Simulation summary

## K2UNp2Se6 (potassium uranium neptunium selenide) (space group C2/m, no. 12)
r2SCAN+rVV10 shifted to the HSE06 gap results
refractive index at 589 nm (at 28° from a): 3.16
refractive index at 589 nm (perpendicular to the ab plane): 2.18
refractive index at 589 nm (at 28° from b): 2.64

## K2NaI3 (space group Immm)
r2SCAN shifted to the HSE06 gap with spin–orbit coupling results
refractive index at 589 nm (along a): 1.80
refractive index at 589 nm (along b): 1.81
refractive index at 589 nm (along c): 1.81